Simulation summary

r2SCAN predicts that rhombohedral AlTiO₃ in R3̄ has a ρ_calc of 4.28 g/cm3, an energy above the lowest-energy combination of other phases of 46 meV/atom and an energy of cohesion of 6.55 eV/atom. PBE predicts that monoclinic ZnNiMn₃O₈ in Cm has a ρ_calc of 5.18 g/cm3, an energy above the lowest-energy combination of other phases of 17 meV/atom and an energy of cohesion of 4.78 eV/atom. r2SCAN+rVV10 predicts that orthorhombic BiTh₂ON in Cmme has a ρ_calc of 10.85 g/cm3, an energy above the lowest-energy combination of other phases of -86 meV/atom and an energy of cohesion of 7.00 eV/atom. r2SCAN predicts that B2 LuMg has a ρ_calc of 6.44 g/cm3, an energy above the lowest-energy combination of other phases of -6 meV/atom, an energy of cohesion of 3.07 eV/atom and a D(EF) of 1.00 per eV per atom. r2SCAN predicts that Fe3Ni in Fm-3m has a ρ_calc of 8.10 g/cm3, an energy above the lowest-energy combination of other phases of 26 meV/atom, an energy of cohesion of 4.70 eV/atom and a D(EF) of 0.69 per eV per atom. r2SCAN gives hexagonal YIn₂ in P6₃/mmc a ρ_calc of 6.99 g/cm3, an energy above the lowest-energy combination of other phases of 49 meV/atom, an energy of cohesion of 3.51 eV/atom and a D(EF) of 0.50 per eV per atom. r2SCAN gives cubic La₂CrReN₆ in Fm3̄m (without spin polarization) a ρ_calc of 8.51 g/cm3, an energy of cohesion of 5.61 eV/atom and a D(EF) of 0.419 per eV per atom. PBE predicts that hexagonal MgAuIn in P6̄2m has a ρ_calc of 8.90 g/cm3, an energy above the lowest-energy combination of other phases of 30 meV/atom, an energy of cohesion of 2.66 eV/atom and a D(EF) of 0.33 per eV per atom. PBE gives C15 SrAl₂ a ρ_calc of 3.31 g/cm3, an energy above the lowest-energy combination of other phases of 7 meV/atom, an energy of cohesion of 3.08 eV/atom and a D(EF) of 0.49 per eV per atom. When SrAl2 (orthorhombic, Imma) is measured, the density is 3.12 g/cm³. PBE predicts that monoclinic BaMgSnS₄ in Cc has a ρ_calc of 3.32 g/cm3, an energy above the lowest-energy combination of other phases of 28 meV/atom and an energy of cohesion of 3.88 eV/atom. r2SCAN predicts that rhombohedral La₂Zn₉Al₈ in R3̄m has a ρ_calc of 5.50 g/cm3, an energy of cohesion of 2.84 eV/atom and a D(EF) of 0.414 per eV per atom. PBE predicts that orthorhombic TiV₂B₂C in Cmmm has a ρ_calc of 5.27 g/cm3, an energy above the lowest-energy combination of other phases of 31 meV/atom, an energy of cohesion of 6.89 eV/atom and a D(EF) of 0.34 per eV per atom.